Calculated properties

MnZrO4 (space group P2/c) / r2SCAN+U / electrons per atom (filled shells, Mn 3d) 4.8 / band centre from the valence band top (filled shells, Mn 3d) -3.87 eV / electrons per atom (filled shells, Zr 4d) 1.7 / band centre from the valence band top (filled shells, Zr 4d) -3.49 eV / electrons per atom (filled shells, O 2p) 4.9 / band centre from the valence band top (filled shells, O 2p) -2.76 eV
PtNiLa<sub>2</sub> (space group P2<sub>1</sub>/m) / r²SCAN / electrons per atom (filled shells, Pt 5d) 8.9 / band centre from the Fermi level (filled shells, Pt 5d) -3.65 eV
SnPd<sub>5</sub>Mg<sub>2</sub> (space group Pbam) / r²SCAN / electrons per atom (filled shells, Pd 4d) 9.5 / band centre from the Fermi level (filled shells, Pd 4d) -3.16 eV / electrons per atom (filled shells, Sn 5s) 1.4 / band centre from the Fermi level (filled shells, Sn 5s) -8.49 eV / electrons per atom (filled shells, Sn 5p) 3.0 / band centre from the Fermi level (filled shells, Sn 5p) -3.95 eV
BiNO<sub>6</sub>Se (space group C2/c) / r2SCAN+rVV10 / electrons per atom (filled shells, Se 4p) 2.1 / band centre from the valence band top (filled shells, Se 4p) -4.73 eV / electrons per atom (filled shells, O 2p) 4.7 / band centre from the valence band top (filled shells, O 2p) -2.99 eV